Relaxed structures from a DFT study of interstitial Be at the As core of the 30° Shockley partial in BAs (F-43m)

They can include metastable forms and reference structures, such as a clean host or a free molecule. Learned potentials proposed many of the starting structures, and made any amorphous part.

The defect in the dipole's cell (As288B288Be, charge -2), relaxed in r2SCAN:
577
Lattice="18.0959 -16.6167 0.8433 17.1672 16.6167 -0.6945 0 0 13.5337" pbc="T T T"
As 10.555 7.937 -0.267
B 12.53 8.629 -0.169
B 24.267 8.658 -0.217
B 14.592 3.104 -0.064
As 14.537 5.176 -0.117
As 20.407 5.185 -0.095
B 16.49 5.866 -0.094
B 22.344 5.886 -0.14
As 16.469 7.936 -0.104
As 22.327 7.951 -0.149
B 18.421 8.625 -0.099
As 12.544 10.713 -0.145
As 18.422 10.692 -0.073
B 14.519 11.394 -0.081
B 20.368 11.382 -0.093
As 18.52 2.416 -0.025
B 20.453 3.115 -0.05
As 20.384 13.444 -0.033
As 14.563 13.469 -0.009
B 16.533 14.164 0.021
As 10.938 -0.392 0.093
B 12.83 0.326 0.056
B 10.969 -2.465 0.218
B 22.661 -2.408 0.221
As 9.065 -3.228 0.331
As 24.714 -5.861 0.38
B 9.062 -5.266 0.365
As 26.687 -3.021 0.422
As 7.101 -5.91 0.491
B 26.684 -5.135 0.472
B 5.135 -2.467 0.609
B 28.704 -2.377 0.778
As 5.027 -0.402 0.883
B 3.188 0.336 0.892
As 34.742 -0.358 0.995
B 32.834 0.348 1.032
As 3.527 2.414 1.047
B 5.552 3.121 1.149
As 28.847 -0.297 1.16
As 5.589 5.189 1.176
B 29.113 3.185 1.297
As 29.142 5.233 1.321
B 7.588 5.838 1.321
B 25.257 5.923 1.439
As 25.245 7.973 1.444
B 9.57 8.655 1.39
As 9.65 2.348 1.497
As 27.181 2.524 1.486
As 11.57 5.164 1.493
As 23.328 5.202 1.538
As 13.52 7.941 1.54
As 21.442 2.425 1.642
B 11.61 3.085 1.553
B 23.365 3.134 1.58
As 17.478 5.176 1.607
B 13.534 5.863 1.554
B 19.424 5.87 1.597
As 19.402 7.937 1.587
B 15.484 8.627 1.583
B 21.348 8.632 1.556
As 15.492 10.702 1.612
As 21.345 10.695 1.577
B 17.453 11.39 1.632
As 8.041 -0.497 1.676
B 9.898 0.287 1.73
B 21.541 0.352 1.724
As 15.587 2.411 1.654
B 17.529 3.106 1.654
As 17.486 13.464 1.701
B 19.436 14.16 1.698
As 13.769 -0.359 1.78
As 19.613 -0.348 1.754
As 25.399 -0.295 1.751
B 15.696 0.34 1.759
As 15.784 -14.177 1.863
B 17.743 -13.479 1.861
As 17.799 -11.407 1.915
B 19.763 -10.717 1.937
B 15.873 -7.946 1.943
As 15.859 -5.879 1.924
B 17.806 -5.186 1.917
As 11.922 -3.137 1.921
As 17.763 -3.115 1.864
B 13.851 -2.432 1.867
B 19.706 -2.421 1.865
B 13.918 -10.699 1.958
As 13.926 -8.637 1.97
As 19.784 -8.643 1.954
B 21.748 -7.953 1.998
As 21.743 -5.875 1.974
B 11.955 -5.204 1.97
B 23.705 -5.177 2.036
As 23.672 -3.096 1.964
B 8.065 -2.528 2.002
B 25.621 -2.359 2.021
As 25.7 -8.675 2.139
B 10.029 -7.965 2.063
As 10.018 -5.91 2.056
As 27.679 -5.861 2.208
B 6.121 -5.227 2.211
As 6.12 -3.169 2.245
B 27.165 0.571 2.174
B 29.663 -5.197 2.379
As 29.701 -3.116 2.455
B 31.702 -2.444 2.535
Be 6.275 0.348 2.545
As 2.301 -0.362 2.571
B 0.403 0.344 2.597
As 31.888 -0.358 2.709
B 30.016 0.346 2.782
As 30.077 2.45 2.93
As 6.564 2.463 2.859
B 28.172 5.928 3.03
B 8.584 3.06 3.096
B 26.21 3.292 3.137
As 8.598 5.148 3.062
As 26.211 5.297 3.128
B 10.564 5.863 3.15
As 10.562 7.954 3.118
B 22.35 5.882 3.242
As 22.327 7.946 3.234
B 12.532 8.639 3.217
B 24.272 8.641 3.166
As 12.544 10.722 3.242
As 12.622 2.397 3.292
As 24.33 2.462 3.275
B 14.578 3.099 3.319
B 20.459 3.112 3.331
As 14.53 5.172 3.266
As 20.411 5.181 3.287
B 16.486 5.864 3.289
As 16.468 7.936 3.279
B 18.422 8.626 3.284
As 18.427 10.696 3.311
B 14.518 11.398 3.308
B 20.378 11.387 3.292
B 18.628 0.343 3.438
B 24.365 0.37 3.388
As 18.526 2.415 3.356
As 14.556 13.473 3.384
As 20.406 13.457 3.355
B 16.525 14.166 3.414
As 18.686 -14.182 3.549
B 16.774 -2.424 3.541
As 10.797 -0.389 3.499
As 16.696 -0.351 3.453
As 22.485 -0.337 3.454
B 12.739 0.327 3.451
B 14.844 -13.468 3.581
B 20.666 -13.483 3.579
As 14.883 -11.4 3.63
As 20.732 -11.41 3.635
B 16.833 -10.71 3.615
As 16.849 -8.64 3.631
B 18.803 -7.95 3.639
As 18.793 -5.879 3.619
B 14.878 -5.19 3.613
B 20.746 -5.187 3.644
As 14.838 -3.121 3.561
As 20.704 -3.115 3.583
B 10.925 -2.453 3.609
B 22.648 -2.408 3.607
B 22.71 -10.722 3.701
As 11.008 -8.642 3.731
As 22.734 -8.643 3.71
B 12.951 -7.948 3.67
As 12.938 -5.887 3.652
As 8.996 -3.139 3.736
B 24.712 -7.961 3.799
As 24.717 -5.862 3.762
B 9.029 -5.213 3.762
As 26.702 -3.035 3.799
As 7.091 -5.916 3.874
B 26.69 -5.142 3.853
B 5.181 -2.468 4.022
B 27.224 0.567 3.997
B 28.731 -2.394 4.14
As 5.25 -0.393 4.237
B 3.347 0.336 4.256
As 34.706 -0.357 4.418
As 28.976 -0.32 4.421
As 3.553 2.428 4.415
B 32.795 0.349 4.454
B 5.555 3.152 4.508
B 29.133 3.192 4.645
As 5.591 5.208 4.574
As 27.212 2.516 4.715
As 29.149 5.236 4.689
B 7.588 5.854 4.709
As 25.244 7.971 4.846
B 9.569 8.661 4.777
As 9.621 2.355 4.878
B 11.597 3.077 4.941
As 11.564 5.162 4.877
As 23.325 5.202 4.93
B 13.531 5.86 4.939
B 25.255 5.923 4.851
As 13.52 7.939 4.923
B 21.346 8.625 4.94
As 25.525 -0.28 5.011
As 15.588 2.411 5.03
As 21.439 2.424 5.033
B 17.53 3.105 5.033
B 23.36 3.135 4.97
As 17.478 5.176 4.988
B 19.424 5.868 4.979
As 19.401 7.935 4.97
B 15.485 8.626 4.967
As 15.496 10.701 4.995
As 21.343 10.687 4.964
B 17.458 11.391 5.015
As 13.769 -0.361 5.137
B 15.698 0.339 5.121
B 21.526 0.35 5.13
As 17.495 13.465 5.081
B 19.451 14.164 5.075
As 17.765 -3.118 5.245
B 13.848 -2.434 5.24
B 19.706 -2.422 5.249
As 19.608 -0.349 5.152
B 9.778 0.295 5.202
As 15.774 -14.176 5.258
B 17.735 -13.476 5.253
As 17.795 -11.404 5.302
B 13.922 -10.698 5.335
B 19.76 -10.713 5.324
As 13.929 -8.638 5.349
As 19.783 -8.639 5.339
B 15.875 -7.947 5.324
As 15.862 -5.881 5.305
B 11.955 -5.209 5.347
B 17.807 -5.188 5.299
As 11.918 -3.141 5.292
As 23.685 -3.084 5.342
B 10.029 -7.973 5.435
B 21.749 -7.947 5.385
As 10.019 -5.921 5.422
As 21.746 -5.869 5.359
B 23.712 -5.17 5.417
B 25.647 -2.346 5.385
As 25.7 -8.665 5.528
B 8.039 -2.542 5.515
As 27.676 -5.856 5.597
B 6.119 -5.252 5.603
As 6.114 -3.203 5.656
B 29.657 -5.189 5.769
As 29.688 -3.104 5.851
B 31.681 -2.435 5.928
As 8.024 -0.548 5.941
As 2.363 -0.356 5.915
B 6.192 0.32 5.931
B 0.456 0.348 5.955
As 31.782 -0.343 6.127
B 29.839 0.382 6.207
As 6.518 2.39 6.197
As 30.025 2.464 6.321
As 8.577 5.13 6.448
B 28.181 5.905 6.406
B 8.57 3.021 6.485
B 26.27 3.119 6.509
As 26.246 5.202 6.503
B 10.557 5.847 6.535
As 10.557 7.944 6.502
As 14.536 5.176 6.649
B 22.344 5.882 6.627
As 22.325 7.943 6.619
B 12.531 8.632 6.599
B 24.266 8.644 6.552
As 12.545 10.716 6.622
B 24.515 0.382 6.737
As 12.64 2.399 6.67
As 18.523 2.415 6.737
As 24.351 2.443 6.651
B 14.59 3.103 6.699
B 20.454 3.114 6.715
As 20.407 5.182 6.671
B 16.491 5.866 6.672
As 16.47 7.938 6.663
B 18.425 8.627 6.668
As 18.429 10.699 6.696
B 14.521 11.396 6.687
B 20.381 11.388 6.677
As 20.402 13.46 6.741
As 16.698 -0.353 6.824
As 22.566 -0.337 6.815
B 12.81 0.327 6.816
B 18.618 0.342 6.815
As 14.564 13.471 6.759
B 16.535 14.166 6.789
As 18.702 -14.178 6.925
As 14.842 -3.127 6.935
B 16.776 -2.426 6.918
As 10.9 -0.387 6.873
B 14.819 -13.472 6.97
B 20.682 -13.479 6.953
As 14.872 -11.401 7.015
As 20.737 -11.406 7.016
B 16.828 -10.711 7
As 16.847 -8.64 7.015
B 12.952 -7.959 7.049
B 18.802 -7.949 7.024
As 12.94 -5.898 7.028
As 18.794 -5.876 7.003
B 14.88 -5.195 6.991
B 20.749 -5.184 7.029
As 20.71 -3.11 6.965
B 10.947 -2.473 6.991
B 22.662 -2.409 6.988
B 22.712 -10.712 7.089
As 11.009 -8.66 7.106
As 22.734 -8.636 7.1
As 24.714 -5.857 7.15
B 9.061 -5.297 7.147
As 9.051 -3.27 7.127
B 24.711 -7.954 7.186
B 26.684 -5.133 7.24
As 26.686 -3.02 7.19
As 7.097 -5.93 7.261
B 5.179 -2.467 7.394
B 28.702 -2.376 7.546
As 5.219 -0.367 7.583
B 3.323 0.346 7.634
As 34.742 -0.355 7.765
B 32.832 0.351 7.802
As 3.542 2.429 7.803
As 28.841 -0.296 7.928
B 5.556 3.103 7.888
As 5.597 5.182 7.947
B 29.112 3.185 8.064
As 29.141 5.233 8.085
B 7.587 5.844 8.097
B 25.257 5.915 8.206
As 25.249 7.961 8.21
B 9.569 8.655 8.159
As 9.662 2.353 8.258
As 27.179 2.524 8.254
B 11.624 3.085 8.321
B 23.365 3.131 8.347
As 11.573 5.164 8.259
As 23.327 5.198 8.305
B 13.538 5.864 8.321
As 13.522 7.942 8.307
B 21.35 8.627 8.324
As 21.348 10.69 8.348
As 15.598 2.413 8.412
As 21.442 2.423 8.408
B 17.536 3.108 8.417
As 17.482 5.178 8.372
B 19.426 5.87 8.363
As 19.404 7.937 8.355
B 15.486 8.63 8.351
As 15.495 10.704 8.379
B 17.457 11.394 8.399
As 13.829 -0.364 8.506
As 19.614 -0.348 8.517
As 25.396 -0.294 8.519
B 15.734 0.34 8.496
B 21.542 0.351 8.489
As 17.493 13.468 8.466
B 19.45 14.164 8.462
As 15.784 -14.174 8.632
B 17.743 -13.475 8.629
As 17.765 -3.116 8.627
B 13.871 -2.439 8.618
B 19.707 -2.421 8.629
B 9.941 0.303 8.557
As 17.797 -11.404 8.684
B 13.917 -10.7 8.724
B 19.762 -10.715 8.706
As 13.926 -8.639 8.734
As 19.783 -8.64 8.724
B 15.873 -7.947 8.708
As 15.861 -5.88 8.688
As 21.741 -5.872 8.746
B 11.97 -5.225 8.726
B 17.807 -5.186 8.682
As 11.948 -3.159 8.669
As 23.671 -3.095 8.732
As 8.106 -0.568 8.661
B 10.042 -8.001 8.818
B 21.747 -7.949 8.772
As 10.043 -5.964 8.807
B 23.704 -5.176 8.805
B 8.087 -2.598 8.833
B 25.62 -2.358 8.789
As 25.699 -8.671 8.912
B 27.162 0.571 8.943
As 27.678 -5.86 8.977
B 6.126 -5.248 8.982
As 6.133 -3.195 9.031
B 29.662 -5.197 9.146
As 29.7 -3.116 9.222
B 31.7 -2.443 9.301
As 2.359 -0.36 9.305
B 0.441 0.345 9.339
B 6.299 0.303 9.251
As 31.882 -0.356 9.474
B 30.012 0.348 9.549
As 6.561 2.366 9.576
As 30.075 2.452 9.698
As 8.588 5.118 9.831
B 28.174 5.921 9.799
B 8.601 3.004 9.868
B 26.209 3.29 9.905
As 26.211 5.294 9.896
B 10.563 5.844 9.918
As 10.557 7.943 9.885
B 24.275 8.631 9.934
As 24.328 2.461 10.043
As 14.541 5.179 10.032
B 22.35 5.879 10.01
As 16.472 7.94 10.046
As 22.33 7.942 10.002
B 12.53 8.633 9.984
As 12.542 10.718 10.008
As 12.659 2.4 10.051
As 18.528 2.416 10.122
B 14.6 3.108 10.082
B 20.46 3.111 10.098
As 20.412 5.181 10.054
B 16.494 5.869 10.055
B 18.427 8.631 10.051
As 18.432 10.701 10.078
B 14.517 11.397 10.074
B 20.384 11.394 10.059
As 14.556 13.472 10.147
As 20.415 13.465 10.122
As 11.021 -0.393 10.204
As 16.706 -0.352 10.215
As 22.481 -0.336 10.222
B 12.887 0.331 10.165
B 18.633 0.344 10.203
B 24.362 0.37 10.156
B 16.525 14.165 10.175
As 18.695 -14.181 10.31
B 14.842 -13.465 10.348
B 20.676 -13.485 10.345
As 14.847 -3.124 10.324
B 16.78 -2.424 10.305
As 14.881 -11.397 10.398
As 20.734 -11.413 10.401
B 16.831 -10.708 10.383
As 16.847 -8.638 10.399
B 12.955 -7.954 10.437
B 18.801 -7.948 10.408
As 12.945 -5.894 10.418
As 18.79 -5.877 10.388
B 14.883 -5.192 10.378
B 20.743 -5.184 10.413
As 20.701 -3.113 10.351
B 10.982 -2.478 10.353
B 22.646 -2.407 10.376
B 22.716 -10.738 10.47
As 11.014 -8.654 10.5
As 22.737 -8.65 10.48
As 24.715 -5.862 10.532
B 9.074 -5.308 10.507
As 9.079 -3.28 10.476
B 24.711 -7.962 10.57
As 7.107 -5.931 10.642
B 26.689 -5.143 10.621
As 26.701 -3.035 10.567
B 5.199 -2.462 10.768
B 27.222 0.567 10.767
B 28.731 -2.394 10.907
As 5.297 -0.379 10.958
B 3.369 0.329 10.998
As 34.716 -0.357 11.163
As 28.975 -0.32 11.188
B 32.802 0.349 11.206
As 3.552 2.413 11.182
B 5.564 3.07 11.269
As 5.605 5.162 11.331
B 29.132 3.193 11.415
As 27.212 2.516 11.484
As 29.148 5.238 11.462
B 7.591 5.832 11.477
B 9.568 8.652 11.544
As 8.353 -0.604 11.616
As 9.685 2.317 11.637
As 11.578 5.16 11.641
B 25.255 5.922 11.62
As 25.247 7.97 11.617
B 11.629 3.083 11.703
B 23.359 3.135 11.739
As 23.325 5.202 11.698
B 13.539 5.863 11.704
B 19.427 5.872 11.746
As 13.523 7.939 11.689
As 19.405 7.94 11.737
B 15.486 8.627 11.733
B 21.353 8.634 11.706
As 21.354 10.7 11.729
As 25.523 -0.279 11.778
As 15.596 2.413 11.8
As 21.437 2.425 11.802
B 17.536 3.108 11.802
As 17.482 5.179 11.756
As 15.495 10.7 11.76
B 17.455 11.39 11.78
As 17.49 13.463 11.844
B 19.441 14.161 11.838
As 13.81 -0.36 11.909
As 19.601 -0.348 11.924
B 10.112 0.266 11.858
B 15.723 0.34 11.894
B 21.521 0.351 11.901
As 15.777 -14.176 12.021
B 17.739 -13.477 12.016
As 17.762 -3.115 12.016
B 13.868 -2.435 12.007
B 19.703 -2.42 12.019
As 17.796 -11.405 12.067
B 13.921 -10.696 12.105
B 19.761 -10.716 12.09
As 13.928 -8.635 12.12
As 19.783 -8.64 12.106
B 15.873 -7.945 12.094
B 21.749 -7.949 12.15
As 15.859 -5.878 12.076
As 21.745 -5.869 12.124
B 11.966 -5.215 12.114
B 17.805 -5.186 12.069
As 11.943 -3.148 12.059
As 23.684 -3.084 12.109
B 10.038 -7.986 12.21
As 10.036 -5.944 12.197
B 23.711 -5.169 12.185
B 8.14 -2.587 12.171
B 25.646 -2.346 12.152
As 25.699 -8.678 12.295
As 27.675 -5.861 12.363
B 6.135 -5.222 12.362
As 6.155 -3.158 12.408
B 29.656 -5.192 12.535
As 29.688 -3.106 12.617
B 31.682 -2.437 12.692
As 2.345 -0.361 12.668
B 0.445 0.344 12.696
B 5.989 0.295 12.831
As 31.789 -0.344 12.887
B 29.844 0.381 12.97
As 6.502 2.353 13.012
As 30.027 2.463 13.087
B 8.588 2.965 13.245
As 8.581 5.097 13.208
B 28.18 5.91 13.183
B 7.459 -0.195 13.267
B 26.27 3.121 13.277
As 26.246 5.205 13.273
B 10.558 5.836 13.298
As 12.647 2.398 13.442
As 24.351 2.444 13.419
B 24.515 0.383 13.504
As 16.685 -0.351 13.612
As 22.565 -0.337 13.583
B 18.609 0.343 13.595
As 18.701 -14.183 13.688
B 14.821 -13.473 13.736
B 20.682 -13.489 13.726
As 14.836 -3.121 13.714
As 20.709 -3.109 13.732
B 16.771 -2.424 13.693
As 14.873 -11.401 13.782
As 20.737 -11.414 13.78
B 16.828 -10.712 13.767
B 22.714 -10.729 13.845
As 16.846 -8.64 13.783
B 12.95 -7.953 13.823
B 18.802 -7.949 13.791
As 12.936 -5.889 13.806
As 18.793 -5.876 13.771
B 14.876 -5.191 13.765
B 20.748 -5.184 13.795
As 11.006 -8.651 13.888
As 22.736 -8.646 13.855
B 24.711 -7.96 13.949
